Simulation summary

Calculations on orthorhombic In1 N4 Sc1 Y2 [Fmmm, orthorhombic] with PET-OMat-S (machine-learned potential) yield a bulk elastic modulus of 163 GPa. Calculations on hexagonal ordered GaSb0.25As0.75 [P63mc, hexagonal] with DFT (PBEsol) yield a bulk elastic modulus of 63 GPa. With DFT (r2SCAN), we obtain for rhombohedral Ge2 Hf2 Ni1 Pt1 [R3m, rhombohedral] a bulk elastic modulus of 161 GPa. With DFT (r2SCAN), we obtain for trigonal Cr1 Mo2 N4 Ti1 [P-3m1, trigonal] a bulk elastic modulus of 344 GPa.